AM05 gives orthorhombic Ta2Mo2CN3 (space group Pmm2) a DOS within ~0.2 eV of EF of 0.340 states/eV per atom.
DFT-r2SCAN predicts that rhombohedral VSe2 (space group R3m) (pressurized to 3 GPa) has a DOS within ~0.2 eV of EF of 0.210 states/eV per atom, an average vF of 1.688 10⁵ m/s, a spin polarization P close to the Fermi level of -54.31 % and a maximum local spin moment of 1.027 μB.
rev-vdW-DF2 gives tetragonal ScHfZnIn (space group P4mm) a DOS within ~0.2 eV of EF of 0.752 states/eV per atom and an average vF of 2.439 10⁵ m/s.
rVV10 predicts that rhombohedral Ga4AsBi3 (space group R3m) has a DOS within ~0.2 eV of EF of 0.120 states/eV per atom.
DFT-PBEsol gives orthorhombic Nb3V2Cr (space group Cmmm) (biaxially strained by +1.2% in the (001) plane) a DOS within ~0.2 eV of EF of 1.501 states/eV per atom, a strain energy per atom of 3.857 meV atom⁻¹ and an avg. in-plane stress (+ = tension) of 2.936 GPa.
DFT-HSE06 gives CuNb2S5O (space group P1) (+4.5% uniaxial strain along [010]) a DOS within ~0.2 eV of EF of 0.218 states/eV per atom, a strain energy per atom of 6.491 meV atom⁻¹ and a tension-positive uniaxial stress of 2.116 GPa.
DFT-PBEsol gives orthorhombic ordered Ta0.5Nb0.5Mo4 (space group Cmmm) (biaxially strained by +1% in the (001) plane) (remark: doubtful) a DOS within ~0.2 eV of EF of 0.499 states/eV per atom.
TASK gives cubic ScPd4Au (space group F-43m) a DOS within ~0.2 eV of EF of 0.524 states/eV per atom.
DFT-r2SCAN gives tetragonal ordered Hf0.5Zr1.5Cu (space group P4mm) a DOS within ~0.2 eV of EF of 0.535 states/eV per atom.
HISS predicts that orthorhombic Cu2In (space group Cmcm) (biaxially strained by +1.5% in the (001) plane) has a DOS within ~0.2 eV of EF of 0.212 states/eV per atom, a strain energy per atom of 2.317 meV atom⁻¹ and an avg. in-plane stress (+ = tension) of 1.526 GPa.
DFT-PBEsol predicts that orthorhombic Mg5TiSn2 (space group C222) has a DOS within ~0.2 eV of EF of 0.619 states/eV per atom, a spin polarization P close to the Fermi level of -3.96 %, a Voigt–Reuss–Hill shear modulus of 31.12 GPa, a polycrystalline Young's modulus (Hill) of 78.59 GPa, a maximum local spin moment of 0.700 μB and a Poisson's ratio (Voigt–Reuss–Hill average) of 0.263.
DFT-HSE06 gives Cu3Au-type NbIr3 (+3% uniaxial deformation along [111]) a DOS within ~0.2 eV of EF of 0.246 states/eV per atom, an average vF of 8.017 10⁵ m/s, a strain energy per atom of 25.95 meV atom⁻¹ and a tension-positive uniaxial stress of 18.45 GPa.
SCAN gives tetragonal NiSn4 (space group I4/mmm) (biaxially strained by -2.4% in the (001) plane) a DOS within ~0.2 eV of EF of 0.421 states/eV per atom.
DFT (LDA) predicts that orthorhombic NbMo2C2N (space group Amm2) has a DOS within ~0.2 eV of EF of 0.199 states/eV per atom.
DFT (LDA) gives tetragonal HfPdIn2 (space group P4/mmm) a DOS within ~0.2 eV of EF of 0.402 states/eV per atom and an average vF of 6.052 10⁵ m/s.
r2SCAN+SOC gives ScCu5 (space group F-43m) a DOS within ~0.2 eV of EF of 0.586 states/eV per atom.